{"formula": "rhombohedral Sc₂InB₂N₅", "sg": "R3̄m", "xc": "LAK", "electron band mass [m₀]": 0.34}
{"formula": "tetragonal Cs₂LiInCl₄", "sg": "P4mm", "case": "on the lattice of Cs2LiAgCl4", "xc": "DFT (PBEsol)", "electron band mass [m₀]": 0.53}
{"formula": "orthorhombic BaSrPb₂O₆", "sg": "Pmma", "case": "Pmma order with 67% unlike pairs", "xc": "r2SCAN meta-GGA", "electron band mass [m₀]": 0.45}
{"formula": "4H-Si", "xc": "DFT (PBEsol)", "electron band mass [m₀]": 0.30, "lab value": "Si (phase not stated): electron mass 0.19 m_e (light electrons (smaller of two masses))"}
{"formula": "monoclinic LaAlSi₂O₇", "sg": "C2", "xc": "DFT (PBEsol)", "electron band mass [m₀]": 0.48}
{"formula": "RuO4", "sg": "C2/c", "case": "at 2 GPa", "xc": "r2SCAN+rVV10", "electron band mass [m₀]": 2.55}
{"formula": "half-Heusler TiNiGe", "sg": "F-43m", "xc": "PW91", "electron band mass [m₀]": 0.92}
{"formula": "trigonal WGeSi₂O₈", "sg": "P3m1", "xc": "DFT (PBEsol)", "electron band mass [m₀]": 1.71}
{"formula": "β-Mg3As2", "sg": "P-3m1", "case": "-2% biaxial strain in the (10-10) plane", "xc": "revTPSS", "electron band mass [m₀]": 0.31}
{"formula": "InGaSSe", "case": "two-dimensional structure, -1% uniaxial strain along a shortest lattice vector", "xc": "PBEsol+D3(BJ)", "electron band mass [m₀]": 0.20}
{"formula": "orthorhombic Cs₃Cl₂Br", "sg": "Immm", "case": "-3.6% uniaxial strain along [100], other dimensions held", "xc": "DFT (PBEsol)", "electron band mass [m₀]": 0.38}
{"formula": "Zn2As2O7", "sg": "C2/m", "xc": "DFT-LDA", "electron band mass [m₀]": 0.27}